Computed values

We ran DFT (LDA) on the (110) surface of TiMo3 [Fm-3m] (8.8 Å film) and found that its work function φ is 4.91 eV.
When a sheet of Cu2TiTe3 [P21/m] (2 layers) is calculated with rVV10, the work function φ is 4.51 eV.
When a rutile chromium(IV) oxide(100) slab [#136] (11.0 Å slab) is calculated with MS2, the work function φ is 6.56 eV.
We ran DFT-HSE06 on a Ra2Sn(110) slab [#225] (9.0 Å slab) (remark: doubtful: this k-mesh is coarse for a metal) and found that its work function φ is 2.89 eV.
When an In3Mg3Pt2Rh(10-10) slab [#189] (6.7 Å slab) is calculated with DFT-r2SCAN, the work function φ is 4.18 eV.
We ran DFT-r2SCAN on the (100) surface of SrIr2In2 [P4/nmm] (9.0 Å film) and found that its work function φ is 3.91 eV.
When the (101) surface of Ca4AlSn3 [I4/mcm] (13.3 Å film) is calculated with DFT-r2SCAN, the work function φ is 3.15 eV.
When an AuPdSbSn(11-20) slab [#156] (4.2 Å slab) is calculated with N12, the work function φ is 3.82 eV.
When an AlMnRuTi(110) slab [#216] (6.3 Å slab) is calculated with WC, the work function φ is 4.37 eV.
We ran r2SCAN+SOC on the (11-20) surface of Ta2NbCN2 [P3m1] (7.4 Å film) and found that its work function φ is 4.44 eV.
When an AgMg6Pt5(001) slab [#10] (20.5 Å slab) is calculated with r2SCAN+D3(BJ), the work function φ is 4.27 eV.
When an Au2MgY(10-10) slab [#194] (4.0 Å slab) is calculated with DFT-HSE06 (remark: doubtful), the work function φ is 3.45 eV.